rhombohedral Co₄Al₃Si (R3, no. 146) by PBE -> lattice constant a 6.505 Å, lattice constant c 7.783 Å, density 6.023 g/cm³, mean distance to the nearest neighbour 2.345 Å, shortest distance from Al to its first shell of neighbours 2.384 Å, longest distance from Al to its first shell of neighbours 2.851 Å